PW91 gives niobium substituting for hafnium (site 2 of 2) in Hf$_{3}$TiC$_{4}$ in Cmmm, orthorhombic (16.7% Nb doping) a density of states within about 0.4 eV of the Fermi level of 0.186 states/eV per atom. optB86b-vdW gives Zr2CN in P4/mmm a density of states within about 0.4 eV of the Fermi level of 0.246 states/eV per atom. DFT (LDA) predicts that a neutral N interstitial in NaAg2 in Fd-3m (24-atom cell) has a density of states within about 0.4 eV of the Fermi level of 0.278 states/eV per atom. r2SCAN+D3(BJ) predicts that ZrCl$_{3}$ in P6$_{3}$/mcm, hexagonal has a density of states within about 0.4 eV of the Fermi level of 0.258 states/eV per atom.